First-principles data

Formula	System	Theory	Remark	Log10 of the net rate per site in s⁻¹, ignoring competing reactions (150 °C)	Log10 of the net rate per site in s⁻¹, ignoring competing reactions (250 °C)	Log10 of the net rate per site in s⁻¹, ignoring competing reactions (350 °C)	Log10 of the net rate per site in s⁻¹, ignoring competing reactions (450 °C)
OH-terminated amorphous Al2O3 (7.2 OH nm⁻²)	reaction C2H5S* + H* → EtSH at a full inhibitor layer of ethanethiol (bound by EtSH + OH* → C2H5S* + H2O; 4.5 per nm²), 1.11 nm² cell	transition-state theory on r2SCAN+rVV10	this method missed its lab check on layers' densities and losses; an unconfirmed saddle; one patch of a glass that a learned potential made; the slab has a lower form; with estimated vibrations	-3.0	0.9	3.5	5.3